DFT results

Sr2P2O7 (space group C2/m), +3.38% shear strain between [001] and [010] by DFT (r2SCAN) -> lowest zone-center optical phonon frequency (negative if imaginary) 47.78 1/cm, direction-averaged optical dielectric constant 2.569, long-wavelength refractive index n_∞ averaged over polarisation directions 1.603
Al2 Ga4 N4 P1 Sb1 (space group Cm), +3% biaxial strain in the (100) plane by PET-OMat-S (machine-learned potential) -> lowest zone-center optical phonon frequency (negative if imaginary) 99.09 1/cm
B1 Ga1 In2 P2 Sb2 (space group Pmm2) by PET-OMAD-S (machine-learned potential) -> lowest zone-center optical phonon frequency (negative if imaginary) 44.05 1/cm
Ac1 F6 Ga1 (space group R-3m), at 8 GPa by DFT (r2SCAN) -> lowest zone-center optical phonon frequency (negative if imaginary) -99.95 1/cm